Computed values

## C-substituted GaP (F-43m, 3.12% C occupancy on the P site, 7.7×10²⁰ cm⁻³), periodic array of neutral dopants, at the undoped r2SCAN lattice
r2SCAN results
remark: the same calculation in HSE06 missed its lab check
relative change in the optical effective mass due to spin-orbit coupling for the undoped host at the same hole density in the rigid-band approximation: 5 %

## InAlP<sub>2</sub>:Zn (P-4m2, [Zn] = 3.4×10²⁰ cm⁻³, 3.12% of In sites), ordered alloy, periodic array of neutral dopants, at the undoped r2SCAN lattice
r2SCAN results
remark: the same calculation in HSE06 missed its lab check
relative change in the optical effective mass due to spin-orbit coupling for the undoped host at the same hole density in the rigid-band approximation: 3 %

## monoclinic β polymorph of Ga<sub>2</sub>O<sub>3</sub> (C2/m) with Ga-site Re doping (site fraction 8.33%, dopant density 3.2×10²¹/cm³), periodic array of neutral dopants, site beside 6 O, at the undoped r2SCAN lattice
r2SCAN results
remark: the same calculation in HSE06 missed its lab check; dopant states pin the Fermi level, so the carrier count is an estimate
optical effective mass change with SOC relative to the value without SOC (undoped host, rigid bands, equal electron count): 0.0 %

## N-doped ZnSe (F-43m, 6.25% of Se sites substituted, 1.4×10²¹ cm⁻³), periodic array of neutral dopants, at the undoped r2SCAN lattice
r2SCAN results
remark: the same calculation in HSE06 missed its lab check
relative change in the optical effective mass due to spin-orbit coupling for the undoped host at the same hole density in the rigid-band approximation: 26 %

## Be-substituted SiGe (F-43m, 3.12% Be occupancy on the Ge site, 7.3×10²⁰ cm⁻³), ordered alloy, periodic array of neutral dopants, at the undoped r2SCAN lattice
r2SCAN results
remark: the same calculation in HSE06 missed its lab check
relative change in the optical effective mass due to spin-orbit coupling for the undoped host at the same hole density in the rigid-band approximation: 5 %

## α-Ga<sub>2</sub>O<sub>3</sub>:F (R-3c) with 1.04% of O replaced by F (6.5 × 10^20 cm^-3), periodic array of neutral dopants, at the undoped r2SCAN lattice
r2SCAN results
remark: the same calculation in HSE06 missed its lab check
optical effective mass change with SOC relative to the value without SOC (undoped host, rigid bands, equal electron count): 0.0 %

## ZnO (P63mc) with V on 6.25% of the Zn sites (2.6×10²¹ cm⁻³), periodic array of neutral dopants, at the undoped r2SCAN lattice
r2SCAN results
remark: the same calculation in HSE06 missed its lab check
optical effective mass change with SOC relative to the value without SOC (undoped host, rigid bands, equal electron count): 0.0 %

## Cl-substituted 2H-WSe<sub>2</sub> (P63/mmc, 1.56% of Se replaced, N_Cl = 5.0×10²⁰ cm⁻³), bulk layered crystal, periodic array of neutral dopants, at the undoped r2SCAN+rVV10 lattice
r²SCAN on r²SCAN+rVV10 geometries results
remark: the same calculation in HSE06 missed its lab check
optical effective mass change with SOC relative to the value without SOC (undoped host, rigid bands, equal electron count): 2 %

## orthorhombic Pmc2₁ MgZnO<sub>2</sub> with Mo at 1.3×10²¹ cm⁻³ on 6.25% of Zn sites, ordered alloy, periodic array of neutral dopants, at the undoped r2SCAN lattice, site symmetry 1
r2SCAN results
remark: the same calculation in HSE06 missed its lab check; another form is close in energy, and other methods may prefer it; dopant states pin the Fermi level, so the carrier count is an estimate
optical effective mass change with SOC relative to the value without SOC (undoped host, rigid bands, equal electron count): 0.0 %

## Cl-doped 2H-MoSe<sub>2</sub> (P63/mmc, 6.25% of Se sites substituted, 2.0×10²¹ cm⁻³), bulk layered crystal, periodic array of neutral dopants, at the undoped r2SCAN+rVV10 lattice, site symmetry 3m
r²SCAN on r²SCAN+rVV10 geometries results
remark: the same calculation in HSE06 missed its lab check; another form is close in energy, and other methods may prefer it
optical effective mass change with SOC relative to the value without SOC (undoped host, rigid bands, equal electron count): 2 %